Crystal, Symmetry, Case, Method, Result
SrCuPF, P4/nmm, -, DFT-r2SCAN, frequency of the lowest Γ-point optical mode (negative values denote imaginary frequencies) 90.70 cm⁻¹
Bi2OS2, P4/nmm, +3% biaxial strain in the (110) plane, rVV10, frequency of the lowest Γ-point optical mode (negative values denote imaginary frequencies) -90.40 cm⁻¹
orthorhombic magnesium peroxide (MgO₂), No. 71, -, DFT-r2SCAN, frequency of the lowest Γ-point optical mode (negative values denote imaginary frequencies) 220.5 cm⁻¹; average electronic part of the relative permittivity 2.904; polarization-averaged long-wavelength refractive index 1.704
K2HfI6, R-3, -, rVV10, frequency of the lowest Γ-point optical mode (negative values denote imaginary frequencies) 13.52 cm⁻¹
orthorhombic silicon carbide (SiC), No. 65, at 6 GPa, PET-MAD-S 1.6+D3(BJ) (machine-learned potential), frequency of the lowest Γ-point optical mode (negative values denote imaginary frequencies) 274.0 cm⁻¹
rhombohedral ordered ZnSe₀.₈Te₀.₂, No. 160, -, PET-OMAD-S (machine-learned potential), frequency of the lowest Γ-point optical mode (negative values denote imaginary frequencies) 32.68 cm⁻¹; mean phonon thermal conductivity κ_ph at a temperature of 300 K 10.97 W/(m K); in-plane (⊥ c) lattice thermal conductivity at 300 K 12.12 W/(m K); directionally averaged lattice thermal conductivity at 300 K without isotope scattering 11.42 W/(m K)
hexagonal cesium beryllium arsenide (CsBeAs), No. 194, -, DFT-PBEsol, frequency of the lowest Γ-point optical mode (negative values denote imaginary frequencies) 41.38 cm⁻¹
monoclinic Mo₃S₃Se₂Te, No. 8, -1.5% biaxial strain in the (001) plane, MACE-MPA-0+D3(BJ) (machine-learned potential), frequency of the lowest Γ-point optical mode (negative values denote imaginary frequencies) 99.86 cm⁻¹
monoclinic Zn₃Al intermetallic, No. 12, -2% biaxial strain in the (010) plane, DFT-PBEsol, frequency of the lowest Γ-point optical mode (negative values denote imaginary frequencies) 85.67 cm⁻¹
tetragonal CaPd₂Sn intermetallic, No. 123, -, PET-OMat-S (machine-learned potential), frequency of the lowest Γ-point optical mode (negative values denote imaginary frequencies) 45.87 cm⁻¹
V4Ge3Sn, R3m, -, DFT-PBEsol, frequency of the lowest Γ-point optical mode (negative values denote imaginary frequencies) -27.06 cm⁻¹
cubic double perovskite barium zinc tungstate, -, +1.2% biaxial strain in the (110) plane, DFT-PBEsol, frequency of the lowest Γ-point optical mode (negative values denote imaginary frequencies) 96.41 cm⁻¹
rhombohedral ZrNb₄ intermetallic, No. 166, -, PET-OMAD-S (machine-learned potential), frequency of the lowest Γ-point optical mode (negative values denote imaginary frequencies) 96.10 cm⁻¹
trigonal ordered Zn₀.₅Hg₀.₅Se, No. 156, -, SOGGA11, frequency of the lowest Γ-point optical mode (negative values denote imaginary frequencies) 26.79 cm⁻¹
CuV2O6, P-1, -1% uniaxial strain along [001], DFT-r2SCAN, frequency of the lowest Γ-point optical mode (negative values denote imaginary frequencies) 106.0 cm⁻¹
Mg3Zn3S2Te3Se, Cm, +1% uniaxial strain along [010], DFT-PBEsol, frequency of the lowest Γ-point optical mode (negative values denote imaginary frequencies) 34.94 cm⁻¹; average electronic part of the relative permittivity 6.415; polarization-averaged long-wavelength refractive index 2.533